Calculated properties

When the neutral Na vacancy (6-fold site) in Na1 S2 (space group I-42d) (in the sodium-rich limit, using a cell of 24 atoms) is calculated with SevenNet-0 (machine-learned potential), the defect formation energy is 1.92 eV.
We ran DFT (PBEsol) on the neutral Ga vacancy in L12 LuGa3 (in the gallium-rich limit, using a cell of 32 atoms) (remark: doubtful) and found that its defect formation energy is 1.20 eV.